First-principles data

Task: estimate the DFT (r2SCAN) result for Pt4Mn3Fe (I4/mmm) (remark: not the ground state).
Answer: formation enthalpy -0.58 eV per atom

Task: estimate the r2SCAN+D3(BJ) result for Hf2NbS5Te (Cm).
Answer: formation enthalpy -1.50 eV per atom

Task: estimate the MACE-MPA-0 (machine-learned potential) result for Ti2V4MoWSi4 (#8).
Answer: formation enthalpy -0.25 eV per atom

Q: What does PET-MAD-S 1.6 (machine-learned potential) give for In6Te2S (#12)?
A: The formation enthalpy is -0.30 eV per atom.

Q: What does DFT (LDA) give for Au2GeS3 (#44) (remark: doubtful: it includes the strain energy of another functional's geometry)?
A: The formation enthalpy is -0.10 eV per atom.

Task: estimate the DFT (r2SCAN) result for Au4GeSb3 (Pm-3m).
Answer: formation enthalpy 0.03 eV per atom

Task: estimate the DFT-PBEsol result for Fe6Co5Ni (Immm).
Answer: formation enthalpy 0.00 eV per atom

Q: What does optB88-vdW give for Al2STe2 (#44)?
A: The formation enthalpy is -0.76 eV per atom.

Q: What does MACE-MPA-0 (machine-learned potential) give for TiSnPtTe6 (#8)?
A: The formation enthalpy is -0.40 eV per atom.

Task: estimate the DFT (r2SCAN) result for CaMoSe4 (#88).
Answer: formation enthalpy -0.84 eV per atom

Q: What does DFT-PBEsol give for V3Cr2C2N3 (#160)?
A: The formation enthalpy is -0.66 eV per atom.

Task: estimate the DFT-PBEsol result for Gd2PtAl4Si2 (#139).
Answer: formation enthalpy -0.77 eV per atom

Task: estimate the SevenNet-0 (machine-learned potential) result for PbSnMgSe3 (#11).
Answer: formation enthalpy -0.69 eV per atom

Q: What does DFT-PBEsol give for CrFe2AuN (#123)?
A: The formation enthalpy is -0.16 eV per atom.

Q: What does MACE-MPA-0 (machine-learned potential) give for Ni7CuIn4 (#187)?
A: The formation enthalpy is -0.01 eV per atom.

Task: estimate the PET-MAD-S 1.6+D3(BJ) (machine-learned potential) result for BaAs2F8 (#12).
Answer: formation enthalpy -2.80 eV per atom